Computed values

GGA-PBEsol gives TaMgI4 (space group R-3m) a DOS within ~0.2 eV of E_F of 0.376 states/eV per atom. LAK predicts that Ni3Nb (space group Pm-3n) has a DOS within ~0.2 eV of E_F of 0.907 states/eV per atom. GGA-PBEsol predicts that MoSiB4 (space group P6/mmm) has a DOS within ~0.2 eV of E_F of 0.477 states/eV per atom, an isotropic shear modulus μ (Hill approximation) of 104.9 GPa, a Hill-averaged Young's modulus of 267.9 GPa, a C11 of 465.9 GPa, a C12 of 154.1 GPa and a C13 of 57.58 GPa. HSE predicts that MnCuYGe2 (space group I-4m2) (+1.5% uniaxial strain along [110]) has a DOS within ~0.2 eV of E_F of 0.308 states/eV per atom, a spin polarization near E_F of -45.68 %, a maximum atom-resolved spin moment of 4.080 Bohr magnetons, a strain energy E_s of 1.572 meV atom⁻¹ and a uniaxial stress (+ tensile, − compressive) of 1.853 GPa. LDA+SOC gives IrRhCdPb (space group F-43m) (on the lattice of IrRhCdGa) a DOS within ~0.2 eV of E_F of 0.557 states/eV per atom and a mean Fermi velocity ⟨v_F⟩ of 4.312 10⁵ m/s. DFT-LDA gives Nb2Hf2CN3 (space group P4/mmm) a DOS within ~0.2 eV of E_F of 0.406 states/eV per atom. DFT-LDA gives AlInTiY (space group P4mm) (remark: not the ground state) a DOS within ~0.2 eV of E_F of 0.961 states/eV per atom, a mean Fermi velocity ⟨v_F⟩ of 2.338 10⁵ m/s, a spin polarization near E_F of -0.66 % and a maximum atom-resolved spin moment of 0.301 Bohr magnetons. HSEsol gives Sc2AsSe (space group P4/mmm) a DOS within ~0.2 eV of E_F of 0.310 states/eV per atom and a mean Fermi velocity ⟨v_F⟩ of 7.644 10⁵ m/s.